Calculated properties

Compound, Case, Functional, Remark, Result
wurtzite-type GaN with gadolinium substituted on 16.7% of the cation sites, "stress-free, one quasi-random Ga40Gd8N48 cell, single domain", hybrid DFT (HSE06), not checked against measurements, stiffness tensor element c11 287 GPa; stiffness tensor element c12 128 GPa; stiffness tensor element c13 110 GPa; stiffness tensor element c33 288 GPa; stiffness tensor element c44 78 GPa
wurtzite GaN with Sr on 25% of the cation sites and Ge on 25% of the cation sites, "stress-free, one quasi-random Ga24Sr12Ge12N48 cell, single domain", DFT (LDA), "not checked against measurements; the gap is narrow, which makes responses unsure", stiffness tensor element c11 208 GPa; stiffness tensor element c12 108 GPa; stiffness tensor element c13 88 GPa; stiffness tensor element c33 228 GPa; stiffness tensor element c44 57 GPa
Li/Si co-substituted wurtzite AlN with cation-site fractions of 8.33% Li and 16.7% Si, "stress-free, one quasi-random Al36Si8Li4N48 cell, single domain", DFT (LDA), not checked against measurements, stiffness tensor element c11 371 GPa; stiffness tensor element c12 130 GPa; stiffness tensor element c13 103 GPa; stiffness tensor element c33 356 GPa; stiffness tensor element c44 110 GPa
La-substituted polar orthorhombic HfO2 with La on 12.5% of cation sites and 3.12% of the O sites vacant to compensate it, "(001) film at 0% biaxial strain, one quasi-random Hf28La4O62 cell, single domain, axis 1 the long one and 3 along the polarization as counted from fluorite", DFT (PBEsol), not checked against measurements, stiffness tensor element c11 304 GPa; stiffness tensor element c22 348 GPa; stiffness tensor element c33 366 GPa; stiffness tensor element c23 129 GPa; stiffness tensor element c13 113 GPa; stiffness tensor element c12 127 GPa
"HfO2:(Sc,Ta) in the polar Pca2₁ phase, on 12.5% and 12.5% of cation sites respectively", "stress-free, one quasi-random Hf24Sc4Ta4O64 cell, single domain, axis 1 the long one and 3 along the polarization as counted from fluorite", DFT (LDA), not checked against measurements, stiffness tensor element c11 416 GPa; stiffness tensor element c22 410 GPa; stiffness tensor element c33 395 GPa; stiffness tensor element c23 136 GPa; stiffness tensor element c13 127 GPa; stiffness tensor element c12 165 GPa
wurtzite-type Al0.67Sc0.33N with gallium substituted on 16.7% of the cation sites, "(0001) film at +1% biaxial strain, one quasi-random Al24Sc16Ga8N48 cell, single domain", r2SCAN+rVV10, not checked against measurements, stiffness tensor element c11 298 GPa; stiffness tensor element c12 144 GPa; stiffness tensor element c13 129 GPa; stiffness tensor element c33 193 GPa; stiffness tensor element c44 103 GPa
wurtzite-type GaN with yttrium substituted on 8.33% of the cation sites, "(0001) film at +3% biaxial strain, one quasi-random Ga44Y4N48 cell, single domain", DFT (LDA), not checked against measurements, stiffness tensor element c11 281 GPa; stiffness tensor element c12 100 GPa; stiffness tensor element c13 96 GPa; stiffness tensor element c33 290 GPa; stiffness tensor element c44 92 GPa
Li/Nb co-substituted wurtzite GaN with cation-site fractions of 8.33% Li and 8.33% Nb, "stress-free, one quasi-random Ga40Li4Nb4N48 cell, single domain", r2SCAN+rVV10, not checked against measurements, stiffness tensor element c11 306 GPa; stiffness tensor element c12 129 GPa; stiffness tensor element c13 93 GPa; stiffness tensor element c33 291 GPa; stiffness tensor element c44 81 GPa
"Gd–Si co-doped polar o-phase ZrO2 (Pca2_1) with Gd on 12.5% and Si on 6.25% of cation sites, compensated by vacancies on 3.12% of O sites", "stress-free, one quasi-random Zr26Gd4Si2O62 cell, single domain, axis 1 the long one and 3 along the polarization as counted from fluorite", DFT (LDA), not checked against measurements; the polar phase is strongly distorted, stiffness tensor element c11 325 GPa; stiffness tensor element c22 368 GPa; stiffness tensor element c33 345 GPa; stiffness tensor element c23 124 GPa; stiffness tensor element c13 113 GPa; stiffness tensor element c12 132 GPa
Pca2₁ Hf0.5Zr0.5O2 with 6.25% Ce on the cation sites, "(001) film at -3% biaxial strain, one quasi-random Hf15Zr15Ce2O64 cell, single domain, axis 1 the long one and 3 along the polarization as counted from fluorite", DFT (r2SCAN), not checked against measurements, stiffness tensor element c11 461 GPa; stiffness tensor element c22 402 GPa; stiffness tensor element c33 432 GPa; stiffness tensor element c23 164 GPa; stiffness tensor element c13 150 GPa; stiffness tensor element c12 214 GPa
wurtzite GaN with Zn on 16.7% of the cation sites and Hf on 16.7% of the cation sites, "(0001) film at +2% biaxial strain, one quasi-random Ga32Zn8Hf8N48 cell, single domain", r2SCAN+rVV10, not checked against measurements, stiffness tensor element c11 276 GPa; stiffness tensor element c12 118 GPa; stiffness tensor element c13 108 GPa; stiffness tensor element c33 233 GPa; stiffness tensor element c44 84 GPa
Y-substituted polar orthorhombic ZrO2 with Y on 6.25% of cation sites and 1.56% of the O sites vacant to compensate it, "(001) film at +3% biaxial strain, one quasi-random Zr30Y2O63 cell, single domain, axis 1 the long one and 3 along the polarization as counted from fluorite", DFT (LDA), not checked against measurements, stiffness tensor element c11 235 GPa; stiffness tensor element c22 337 GPa; stiffness tensor element c33 316 GPa; stiffness tensor element c23 104 GPa; stiffness tensor element c13 78 GPa; stiffness tensor element c12 66 GPa